Calculated properties

| Crystal | Symmetry | Theory | Calculated E$_{gap}$ [eV] | measured |
|---|---|---|---|---|
| ordered GaP$_{0.5}$As$_{0.5}$ | P3m1, no. 156 | DFT (PBEsol) | 0.6 | GaP0.5As0.5 (alloy, F-43m): band gap 2.05 eV |